{"formula": "single S atom + free-standing monolayer h-BN with a 6-atom, one-ring pore and 6 rim atoms each terminated by one H", "xc": "r2SCAN+rVV10", "remark": "not checked against measurements", "further energy gain over its best ordinary site (at a site where it displaces an atom of the sheet, at coarser settings) [eV]": 2.33}